DFT results

| Compound | Symmetry | System | Functional | Remark | Result |
|---|---|---|---|---|---|
| hexagonal MoTe2 | - | iridium at the molybdenum position (Ir_Mo), substituted fraction x = 1/8 | SCAN+rVV10 | - | substitution energy 1.50 eV |
| Rb2CaCl2I2 | I4/mmm | - | HSEsol | - | theoretical band gap 5.02 eV |
| Zr-Pd-Al compound ZrPdAl5 | P4/mmm, tetragonal | - | vdW-DF-cx | - | density of states within about 0.4 eV of the Fermi level 0.392 states/eV per atom |
| Mn-Fe-Co compound MnFe3Co | I4mm, tetragonal | neutral missing iron atom (v_Fe) (next to 4 Fe and 4 Mn), 25 atoms per supercell | r²SCAN | doubtful: the cells may be in different spin or electronic states, so their differences needn't come from the stated change | density of states within about 0.4 eV of the Fermi level 0.710 states/eV per atom; spin polarisation near the Fermi level 18.25 %; net spin moment of the cell 54.01 μB; largest spin moment on one atom 2.875 μB |